Simulation summary

Task: estimate the r2SCAN meta-GGA result for YSc3Ni4 in R-3m.
Answer: states at the Fermi level 0.64 per eV per atom

Q: What does r2SCAN meta-GGA give for Hf3ZrPd2 in P4mm?
A: The states at the Fermi level is 0.58 per eV per atom.

Task: estimate the r2SCAN meta-GGA result for Mg5Si3 in I4/mcm.
Answer: states at the Fermi level 0.30 per eV per atom

Task: estimate the r2SCAN meta-GGA result for Sr2Rh4GaSb3 in P-4m2.
Answer: states at the Fermi level 0.67 per eV per atom